Computed values

HSE06 (partly with r²SCAN force constants) + T-matrix and Boltzmann transport predicts that B on As's site in zinc-blende InAs (space group F-43m) (charge -2, no free-carrier scattering, 1e20 defects/cm³) (remark: the same calculation in r2SCAN missed its lab check on dopants that give free carriers; the defect's scattering is probably a little low) has a mean phonon-defect scattering rate τ⁻¹ at 0.5 THz from the force-constant perturbation VK alone of 0.019 ns⁻¹, a mean phonon-defect scattering rate τ⁻¹ at 1 THz from the force-constant perturbation VK alone of 0.59 ns⁻¹, a mean phonon-defect scattering rate τ⁻¹ at 1.5 THz from the force-constant perturbation VK alone of 13 ns⁻¹ and a mean phonon-defect scattering rate τ⁻¹ at 2 THz from the force-constant perturbation VK alone of 55 ns⁻¹.
HSE06 (partly with r²SCAN force constants) + T-matrix and Boltzmann transport gives the phosphorus interstitial in BN (boron nitride) (space group F-43m) (q = +1, n_def = 1 × 10²⁰ cm⁻³, no scattering by free carriers) (remark: the same calculation in r2SCAN missed its lab check on dopants that give free carriers; the defect's scattering is probably a little low) a mean phonon-defect scattering rate τ⁻¹ at 3 THz from the force-constant perturbation VK alone of 4.7 ns⁻¹, a mean phonon-defect scattering rate τ⁻¹ at 4 THz from the force-constant perturbation VK alone of 25 ns⁻¹, a mean phonon-defect scattering rate τ⁻¹ at 6 THz from the force-constant perturbation VK alone of 390 ns⁻¹, a mean phonon-defect scattering rate τ⁻¹ at 8 THz from the force-constant perturbation VK alone of 150 ns⁻¹, a mean phonon-defect scattering rate τ⁻¹ at 12 THz from the force-constant perturbation VK alone of 110 ns⁻¹ and a mean phonon-defect scattering rate τ⁻¹ at 16 THz from the force-constant perturbation VK alone of 170 ns⁻¹.
r²SCAN + T-matrix and Boltzmann transport predicts that the boron interstitial in 4H-carborundum (4H, q = +3, without phonon-carrier scattering, n_def = 1×10²⁰ cm⁻³) (remark: this method missed its lab check on dopants that give free carriers; the defect's scattering is probably a little low) has a mean phonon-defect scattering rate τ⁻¹ at 2 THz from the force-constant perturbation VK alone of 0.016 ns⁻¹, a mean phonon-defect scattering rate τ⁻¹ at 3 THz from the force-constant perturbation VK alone of 0.11 ns⁻¹, a mean phonon-defect scattering rate τ⁻¹ at 4 THz from the force-constant perturbation VK alone of 0.46 ns⁻¹, a mean phonon-defect scattering rate τ⁻¹ at 6 THz from the force-constant perturbation VK alone of 4.5 ns⁻¹, a mean phonon-defect scattering rate τ⁻¹ at 8 THz from the force-constant perturbation VK alone of 44 ns⁻¹ and a mean phonon-defect scattering rate τ⁻¹ at 12 THz from the force-constant perturbation VK alone of 150 ns⁻¹.
HSE06 (partly with r²SCAN force constants) + T-matrix and Boltzmann transport predicts that a calcium dopant on an aluminum site in alpha-aluminum(III) oxide (space group R-3c) (q = -1, n_def = 1 × 10²⁰ cm⁻³, no scattering by free carriers) (remark: the same calculation in r2SCAN missed its lab check on dopants that give free carriers; the defect's scattering is probably a little low) has a mean phonon-defect scattering rate τ⁻¹ at 2 THz from the force-constant perturbation VK alone of 0.50 ns⁻¹, a mean phonon-defect scattering rate τ⁻¹ at 3 THz from the force-constant perturbation VK alone of 2.8 ns⁻¹, a mean phonon-defect scattering rate τ⁻¹ at 4 THz from the force-constant perturbation VK alone of 11 ns⁻¹, a mean phonon-defect scattering rate τ⁻¹ at 6 THz from the force-constant perturbation VK alone of 120 ns⁻¹, a mean phonon-defect scattering rate τ⁻¹ at 8 THz from the force-constant perturbation VK alone of 120 ns⁻¹ and a mean phonon-defect scattering rate τ⁻¹ at 12 THz from the force-constant perturbation VK alone of 150 ns⁻¹.
HSE06 (partly with r²SCAN force constants) + T-matrix and Boltzmann transport gives an aluminum dopant on a gallium site in beta-gallium sesquioxide (neutral defect on the tetrahedral Ga site, concentration 1 × 10²⁰ cm⁻³) (remark: the same calculation in r2SCAN missed its lab check) a mean phonon-defect scattering rate τ⁻¹ at 1.5 THz from the force-constant perturbation VK alone of 0.038 ns⁻¹, a mean phonon-defect scattering rate τ⁻¹ at 2 THz from the force-constant perturbation VK alone of 0.18 ns⁻¹, a mean phonon-defect scattering rate τ⁻¹ at 3 THz from the force-constant perturbation VK alone of 0.87 ns⁻¹, a mean phonon-defect scattering rate τ⁻¹ at 4 THz from the force-constant perturbation VK alone of 7.2 ns⁻¹ and a mean phonon-defect scattering rate τ⁻¹ at 6 THz from the force-constant perturbation VK alone of 8.2 ns⁻¹.
PBEsol (partly with r²SCAN force constants) + T-matrix and Boltzmann transport predicts that a gold dopant on an indium site in InP (indium monophosphide) (q = -2, n_def = 1 × 10²⁰ cm⁻³, no scattering by free carriers) (remark: the same calculation in r2SCAN missed its lab check on dopants that give free carriers; the defect's scattering is probably a little low) has a mean phonon-defect scattering rate τ⁻¹ at 0.5 THz from the force-constant perturbation VK alone of 0.021 ns⁻¹, a mean phonon-defect scattering rate τ⁻¹ at 1 THz from the force-constant perturbation VK alone of 1.1 ns⁻¹, a mean phonon-defect scattering rate τ⁻¹ at 1.5 THz from the force-constant perturbation VK alone of 51 ns⁻¹, a mean phonon-defect scattering rate τ⁻¹ at 2 THz from the force-constant perturbation VK alone of 40 ns⁻¹ and a mean phonon-defect scattering rate τ⁻¹ at 3 THz from the force-constant perturbation VK alone of 4.0 ns⁻¹.
HSE06 (partly with r²SCAN force constants) + T-matrix and Boltzmann transport gives a substitutional zinc atom in cubic diamond (carbon) (defect charge +1, spin moment 3 μB, concentration 1·10²⁰ cm⁻³, neglecting scattering by free electrons and holes) (remark: the same calculation in r2SCAN missed its lab check on dopants that give free carriers; leaves out scattering by the defect's spin or reorientation; from a small supercell, whose images affect the defect strongly) a mean phonon-defect scattering rate τ⁻¹ at 4 THz from the force-constant perturbation VK alone of 0.26 ns⁻¹, a mean phonon-defect scattering rate τ⁻¹ at 6 THz from the force-constant perturbation VK alone of 1.5 ns⁻¹, a mean phonon-defect scattering rate τ⁻¹ at 8 THz from the force-constant perturbation VK alone of 5.8 ns⁻¹, a mean phonon-defect scattering rate τ⁻¹ at 12 THz from the force-constant perturbation VK alone of 150 ns⁻¹, a mean phonon-defect scattering rate τ⁻¹ at 16 THz from the force-constant perturbation VK alone of 130 ns⁻¹ and a mean phonon-defect scattering rate τ⁻¹ at 24 THz from the force-constant perturbation VK alone of 96 ns⁻¹.
PBEsol (partly with r²SCAN force constants) + T-matrix and Boltzmann transport predicts that a carbon dopant on a silicon site in beta-trisilicon tetranitride (charge state -2, off-center C, free-carrier scattering neglected, defect concentration 1×10²⁰ cm⁻³) (remark: the same calculation in r2SCAN missed its lab check on dopants that give free carriers; the defect's scattering is probably a little low; this method makes the pure crystal's conductivity far too high) has a mean phonon-defect scattering rate τ⁻¹ at 2 THz from the force-constant perturbation VK alone of 0.63 ns⁻¹, a mean phonon-defect scattering rate τ⁻¹ at 3 THz from the force-constant perturbation VK alone of 5.1 ns⁻¹, a mean phonon-defect scattering rate τ⁻¹ at 4 THz from the force-constant perturbation VK alone of 11 ns⁻¹, a mean phonon-defect scattering rate τ⁻¹ at 6 THz from the force-constant perturbation VK alone of 110 ns⁻¹, a mean phonon-defect scattering rate τ⁻¹ at 8 THz from the force-constant perturbation VK alone of 140 ns⁻¹ and a mean phonon-defect scattering rate τ⁻¹ at 12 THz from the force-constant perturbation VK alone of 130 ns⁻¹.
r²SCAN + T-matrix and Boltzmann transport predicts that Ta on Al's site in wurtzite AlN (space group P63mc) (charge +2, no free-carrier scattering, 1e20 defects/cm³) (remark: this method missed its lab check on dopants that give free carriers; the defect's scattering is probably a little low) has a mean phonon-defect scattering rate τ⁻¹ at 2 THz from the force-constant perturbation VK alone of 0.35 ns⁻¹, a mean phonon-defect scattering rate τ⁻¹ at 3 THz from the force-constant perturbation VK alone of 1.9 ns⁻¹, a mean phonon-defect scattering rate τ⁻¹ at 4 THz from the force-constant perturbation VK alone of 6.2 ns⁻¹, a mean phonon-defect scattering rate τ⁻¹ at 6 THz from the force-constant perturbation VK alone of 39 ns⁻¹, a mean phonon-defect scattering rate τ⁻¹ at 8 THz from the force-constant perturbation VK alone of 54 ns⁻¹ and a mean phonon-defect scattering rate τ⁻¹ at 12 THz from the force-constant perturbation VK alone of 54 ns⁻¹.
HSE06 (partly with r²SCAN force constants) + T-matrix and Boltzmann transport predicts that a fluorine dopant on an oxygen site in argutite (germanium(IV) oxide) (q = +1, n_def = 1 × 10²⁰ cm⁻³, no scattering by free carriers) (remark: the same calculation in r2SCAN missed its lab check on dopants that give free carriers; the defect's scattering is probably a little low) has a mean phonon-defect scattering rate τ⁻¹ at 1.5 THz from the force-constant perturbation VK alone of 0.10 ns⁻¹, a mean phonon-defect scattering rate τ⁻¹ at 2 THz from the force-constant perturbation VK alone of 0.36 ns⁻¹, a mean phonon-defect scattering rate τ⁻¹ at 3 THz from the force-constant perturbation VK alone of 2.4 ns⁻¹, a mean phonon-defect scattering rate τ⁻¹ at 4 THz from the force-constant perturbation VK alone of 11 ns⁻¹, a mean phonon-defect scattering rate τ⁻¹ at 6 THz from the force-constant perturbation VK alone of 23 ns⁻¹ and a mean phonon-defect scattering rate τ⁻¹ at 8 THz from the force-constant perturbation VK alone of 33 ns⁻¹.
HSE06 (partly with r²SCAN force constants) + T-matrix and Boltzmann transport predicts that the hydrogen interstitial in MgO (magnesium monoxide) (q = -1, n_def = 1 × 10²⁰ cm⁻³, no scattering by free carriers) (remark: the same calculation in r2SCAN missed its lab check on dopants that give free carriers; the defect's scattering is probably a little low) has a mean phonon-defect scattering rate τ⁻¹ at 2 THz from the force-constant perturbation VK alone of 8.1 ns⁻¹, a mean phonon-defect scattering rate τ⁻¹ at 3 THz from the force-constant perturbation VK alone of 49 ns⁻¹, a mean phonon-defect scattering rate τ⁻¹ at 4 THz from the force-constant perturbation VK alone of 140 ns⁻¹, a mean phonon-defect scattering rate τ⁻¹ at 6 THz from the force-constant perturbation VK alone of 300 ns⁻¹, a mean phonon-defect scattering rate τ⁻¹ at 8 THz from the force-constant perturbation VK alone of 140 ns⁻¹ and a mean phonon-defect scattering rate τ⁻¹ at 12 THz from the force-constant perturbation VK alone of 150 ns⁻¹.
HSE06 (partly with r²SCAN force constants) + T-matrix and Boltzmann transport gives a zirconium dopant on a silicon site in zinc-blende Ge0.5Si0.5 (space group F-43m) (ordered configuration, 1×10²⁰ cm⁻³ neutral defects, Zr displaced from the lattice site on relaxation) (remark: the same calculation in r2SCAN missed its lab check; from a small supercell, whose images affect the defect strongly; the real, disordered material conducts heat much less well) a mean phonon-defect scattering rate τ⁻¹ at 0.5 THz from the force-constant perturbation VK alone of 0.048 ns⁻¹, a mean phonon-defect scattering rate τ⁻¹ at 1 THz from the force-constant perturbation VK alone of 0.88 ns⁻¹, a mean phonon-defect scattering rate τ⁻¹ at 1.5 THz from the force-constant perturbation VK alone of 6.2 ns⁻¹, a mean phonon-defect scattering rate τ⁻¹ at 2 THz from the force-constant perturbation VK alone of 46 ns⁻¹, a mean phonon-defect scattering rate τ⁻¹ at 3 THz from the force-constant perturbation VK alone of 140 ns⁻¹ and a mean phonon-defect scattering rate τ⁻¹ at 4 THz from the force-constant perturbation VK alone of 93 ns⁻¹.
PBEsol (partly with r²SCAN force constants) + T-matrix and Boltzmann transport predicts that Pt on Zn's site in ZnInGaO4 (space group R3m) (ordered model, charge +2, 2 unpaired electrons, no free-carrier scattering, 1e20 defects/cm³) (remark: the same calculation in r2SCAN missed its lab check on dopants that give free carriers; the defect's scattering is probably a little low; leaves out scattering by the defect's spin or reorientation; the real, disordered material conducts heat much less well) has a mean phonon-defect scattering rate τ⁻¹ at 0.5 THz from the force-constant perturbation VK alone of 0.22 ns⁻¹, a mean phonon-defect scattering rate τ⁻¹ at 1 THz from the force-constant perturbation VK alone of 5.2 ns⁻¹, a mean phonon-defect scattering rate τ⁻¹ at 1.5 THz from the force-constant perturbation VK alone of 120 ns⁻¹, a mean phonon-defect scattering rate τ⁻¹ at 2 THz from the force-constant perturbation VK alone of 130 ns⁻¹, a mean phonon-defect scattering rate τ⁻¹ at 3 THz from the force-constant perturbation VK alone of 69 ns⁻¹ and a mean phonon-defect scattering rate τ⁻¹ at 4 THz from the force-constant perturbation VK alone of 55 ns⁻¹.
r²SCAN + T-matrix and Boltzmann transport predicts that an indium dopant on an aluminum site in AlSb (aluminium antimonide) (charge state 0, 1×10²⁰ defects per cm³) (remark: this method missed its lab check) has a mean phonon-defect scattering rate τ⁻¹ at 0.5 THz from the force-constant perturbation VK alone of 0.0030 ns⁻¹, a mean phonon-defect scattering rate τ⁻¹ at 1 THz from the force-constant perturbation VK alone of 0.077 ns⁻¹, a mean phonon-defect scattering rate τ⁻¹ at 1.5 THz from the force-constant perturbation VK alone of 2.4 ns⁻¹, a mean phonon-defect scattering rate τ⁻¹ at 2 THz from the force-constant perturbation VK alone of 19 ns⁻¹ and a mean phonon-defect scattering rate τ⁻¹ at 3 THz from the force-constant perturbation VK alone of 9.5 ns⁻¹.
HSE06 (partly with r²SCAN force constants) + T-matrix and Boltzmann transport gives Ti on Si's site in diamond cubic Si (space group Fd-3m) (neutral, 1e20 defects/cm³) (remark: the same calculation in r2SCAN missed its lab check; from a small supercell, whose images affect the defect strongly) a mean phonon-defect scattering rate τ⁻¹ at 1 THz from the force-constant perturbation VK alone of 0.35 ns⁻¹, a mean phonon-defect scattering rate τ⁻¹ at 1.5 THz from the force-constant perturbation VK alone of 2.0 ns⁻¹, a mean phonon-defect scattering rate τ⁻¹ at 2 THz from the force-constant perturbation VK alone of 8.3 ns⁻¹, a mean phonon-defect scattering rate τ⁻¹ at 3 THz from the force-constant perturbation VK alone of 210 ns⁻¹, a mean phonon-defect scattering rate τ⁻¹ at 4 THz from the force-constant perturbation VK alone of 220 ns⁻¹ and a mean phonon-defect scattering rate τ⁻¹ at 6 THz from the force-constant perturbation VK alone of 120 ns⁻¹.
HSE06 (partly with r²SCAN force constants) + T-matrix and Boltzmann transport predicts that a substitutional selenium atom in Ge (germanium) (charge state 0, 1×10²⁰ defects per cm³) (remark: the same calculation in r2SCAN missed its lab check; rough, as its electronic state depends on the k-points; the force constants are rough) has a mean phonon-defect scattering rate τ⁻¹ at 0.5 THz from the force-constant perturbation VK alone of 0.11 ns⁻¹, a mean phonon-defect scattering rate τ⁻¹ at 1 THz from the force-constant perturbation VK alone of 2.2 ns⁻¹, a mean phonon-defect scattering rate τ⁻¹ at 1.5 THz from the force-constant perturbation VK alone of 19 ns⁻¹, a mean phonon-defect scattering rate τ⁻¹ at 2 THz from the force-constant perturbation VK alone of 73 ns⁻¹, a mean phonon-defect scattering rate τ⁻¹ at 3 THz from the force-constant perturbation VK alone of 36 ns⁻¹ and a mean phonon-defect scattering rate τ⁻¹ at 4 THz from the force-constant perturbation VK alone of 22 ns⁻¹.